Calculated properties

We ran r2SCAN (VASP) on N on Se's site at the I2 stacking fault on (0001) in CdSe in P63mc (charge -1) and found that its Bader charge of N at the site nearest the fault plane is -1.3 e, its minimum N–Cd separation for the site nearest the fault plane is 2.180 Å, its distance of the N atom from its nominal position when occupying the site nearest the fault plane is 0.01 Å, its Bader charge on N in the bulk-like region far from the fault is -1.3 e, its shortest N–Cd bond length far from the fault is 2.181 Å and its distance of the N atom from its ideal site in the bulk-like region far from the fault is 0.01 Å. When a surface N atom (bonded to 2 H and Al, and to Hf of the adsorbate; donating 2 H bonds to N; 0.1 Å above the adsorbate-free surface's top heavy atom) beside intact adsorbed Hf(NMe2)4 on AlN(10-10), with one NH2 on each top Al and one H on each top N (coverage 1.08 per nm²) is calculated with r2SCAN on r2SCAN+rVV10 geometries, the Bader effective charge of nitrogen in the ground state is -1.60 e and the Bader charge on core-ionised N, counting the hole's positive charge is -1.43 e. We ran r2SCAN on r2SCAN+rVV10 geometries on an N atom (bonded to 2 C and Hf, and to Rh of the surface; one of 2 alike) of intact adsorbed HfCp(NMe2)3 on pristine Rh(111) (θ = 1.01 nm⁻²) (remark: partly dissociated, with a bond stretched by over 18%) and found that its Bader effective charge of nitrogen in the ground state is -1.20 e, its Bader charge on core-ionised N, counting the hole's positive charge is -1.18 e and its extra electrons in the adsorbate's Bader volumes with the core hole relative to the ground state (overestimate of charge transfer) is 0.71. We ran r2SCAN on r2SCAN+rVV10 geometries on an N atom (bonded to 2 C and Si) of intact adsorbed SiH3(NMe2) on Ru(0001), with a full layer of H in fcc hollows (coverage 0.99 per nm²) and found that its Bader effective charge of nitrogen in the ground state is -1.47 e, its Bader charge on core-ionised N, counting the hole's positive charge is -1.32 e and its extra electrons in the adsorbate's Bader volumes with the core hole relative to the ground state (overestimate of charge transfer) is 0.58. We ran DFT (r2SCAN) on a complex of a Zn substitutional on Ga and a Ge substitutional on Ga (Zn_Ga–Ge_Ga) in wurtzite gallium nitride (in the q = 0 charge state) and found that its net atomic charge from Bader analysis for one N atom 3.4 Å from the center of the defect is -1.60 e, its net atomic charge from Bader analysis for one Ga atom 3.5 Å from the center of the defect is 1.62 e, its mean Bader charge on 2 Ga atoms at 4.2 Å from the defect centre is 1.62 e and its net atomic charge from Bader analysis for one Ga atom 4.8 Å from the center of the defect is 1.62 e. When a surface N atom (bonded to 3 Si; 2.0 Å below the adsorbate-free surface's top heavy atom; N-Si 1.74 to 1.76 Å) beside intact adsorbed aniline on clean β-Si3N4(10-10) surface (θ = 0.76 nm⁻²) is calculated with r2SCAN on r2SCAN+rVV10 geometries (remark: at best metastable, as a reacted form is lower; a bond of the surface opens), the Bader effective charge of nitrogen in the ground state is -2.32 e and the Bader charge on core-ionised N, counting the hole's positive charge is -1.74 e. When an N atom (in C6H18HfN3; bonded to 2 C and Hf, and to Zr of the surface) of the adsorbed product of the step O-H* + Hf(NMe2)4 → O-Hf(NMe2)3* + HNMe2 on monoclinic ZrO2(001) hydroxylated to 7.5 bridged OH groups/nm² (θ = 0.93 nm⁻²) is calculated with r2SCAN on r2SCAN+rVV10 geometries (remark: the product may have lower forms), the Bader effective charge of nitrogen in the ground state is -1.29 e, the Bader charge on core-ionised N, counting the hole's positive charge is -1.21 e and the extra electrons in the adsorbate's Bader volumes with the core hole relative to the ground state (overestimate of charge transfer) is 0.21. We ran r2SCAN on r2SCAN+rVV10 geometries on an N atom (in C4H13N2OSn; bonded to 2 C and Sn) of the adsorbed product of the step O-Sn(NMe2)3* + H2O → O-Sn(NMe2)2(OH)* + HNMe2 (earlier: Sn(NMe2)4 binds at O-H and loses NMe2 as HNMe2) on OH-terminated m-HfO2(-111) (terminal OH: 2.3 nm⁻², bridging OH: 2.3 nm⁻²) (θ = 0.76 nm⁻²) (remark: the product may have lower forms) and found that its Bader effective charge of nitrogen in the ground state is -1.28 e, its Bader charge on core-ionised N, counting the hole's positive charge is -1.19 e and its extra electrons in the adsorbate's Bader volumes with the core hole relative to the ground state (overestimate of charge transfer) is 0.20. When interstitial N (N_i) diffusion in titanium carbide (TiC) in Fm-3m (kick-out ground state N_C, highest-energy saddle point of three-dimensional diffusion, 1 C nearest neighbours) is calculated with DFT (r2SCAN), the Bader charge on N is -1.36 e and the V_Bader(N) is 7.8 Å³. When a surface N atom (bonded to H and 3 Ti, and to B of the adsorbate; donating an H bond to N; 0.4 Å above the adsorbate-free surface's top heavy atom) beside intact adsorbed BCl3 on (111) surface of TiN with a full NH overlayer where the next nitrogen layer would lie (θ = 1.08 nm⁻²) is calculated with r2SCAN on r2SCAN+rVV10 geometries (remark: an idealized termination), the Bader effective charge of nitrogen in the ground state is -1.76 e and the Bader charge on core-ionised N, counting the hole's positive charge is -1.50 e. We ran DFT (r2SCAN) on a single N atom inserted into amorphous Ru70Ta30 (in one cell, at the highest saddle of the easiest endless path, with nearby atoms Ru 1.99, Ru 2.07, Ru 2.07, Ta 2.09, Ta 2.09, Ta 2.66 Å away) (remark: a learned potential made the glass) and found that its Bader charge on N is -1.36 e, its estimated partial volume per N atom is 5.2 Å³ and its maximum host-atom displacement (Ta atom) is 0.40 Å. We ran r2SCAN on r2SCAN+rVV10 geometries on an N atom (in C2H6N; bonded to 2 C, and to 2 Pt of the surface) of the adsorbed product of the step Ti(NMe2)4 → Ti(NMe2)3* + NMe2* on pristine Pt(111) (θ = 0.94 nm⁻²) (remark: the program warned about the relaxation's electronic state; the product may have lower forms) and found that its Bader effective charge of nitrogen in the ground state is -0.97 e, its Bader charge on core-ionised N, counting the hole's positive charge is -1.07 e and its extra electrons in the adsorbate's Bader volumes with the core hole relative to the ground state (overestimate of charge transfer) is 0.82. When an added N atom (bonded to 3 Ti at 2.07 to 2.26 Å and 2 Hf at 2.09 to 2.26 Å; 1.5 Å outside the electrode's outer plane that the polarization points towards) at interstitial N (1.5 Å outside the electrode's outer plane that the polarization points towards) in a stack of orthorhombic Hf0.5Zr0.5O2 capacitor with TiN(111) electrodes and an excess of 5.6 oxygen atoms per nm² is calculated with DFT (r2SCAN) (remark: one small model of the interface; the oxide has a head-to-head domain wall; includes a wider rearrangement of the stack), the Bader atomic charge Q_B(N) in the electronic ground state is -1.83 e. When an N atom (in C2H6N; bonded to 2 C, and to Si and Ni of the surface) of reacted Ta(NMe2)5 (split into C8H24N4Ta (on Ni and Si) and C2H6N (on Ni and Si)) on clean NiSi(010) surface (indexed in Pnma with b as the shortest axis) (θ = 0.44 nm⁻²) is calculated with r2SCAN on r2SCAN+rVV10 geometries (remark: the thin slab distorts; the surface is metastable, as it has a lower form; other products may be lower), the Bader effective charge of nitrogen in the ground state is -1.46 e, the Bader charge on core-ionised N, counting the hole's positive charge is -1.31 e and the extra electrons in the adsorbate's Bader volumes with the core hole relative to the ground state (overestimate of charge transfer) is 0.50. When an N atom (in C4H12HfN2; bonded to 2 C and Hf) of the adsorbed product of the step Hf(NMe2)3* → Hf(NMe2)2* + NMe2* (earlier: Hf(NMe2)4 dissociates at its bond to NMe2) on bare anatase TiO2(101) (coverage 0.86 per nm²) is calculated with r2SCAN on r2SCAN+rVV10 geometries (remark: the product may have lower forms), the Bader effective charge of nitrogen in the ground state is -1.32 e, the Bader charge on core-ionised N, counting the hole's positive charge is -1.21 e and the extra electrons in the adsorbate's Bader volumes with the core hole relative to the ground state (overestimate of charge transfer) is 0.26. We ran r2SCAN on r2SCAN+rVV10 geometries on an N atom (in C2H8N, which has no bond to the surface; bonded to 2 H and 2 C; donating 2 H bonds to O) of reacted HNMe2 (turned into C2H8N (with H from the slab, with no bond to the surface)) on hydroxylated α-Al2O3(0001), with 5.1 terminal OH and 5.1 bridging OH per nm² (coverage 0.73 per nm²) (remark: other products may be lower) and found that its Bader effective charge of nitrogen in the ground state is -1.22 e, its Bader charge on core-ionised N, counting the hole's positive charge is -1.23 e and its extra electrons in the adsorbate's Bader volumes with the core hole relative to the ground state (overestimate of charge transfer) is 0.15.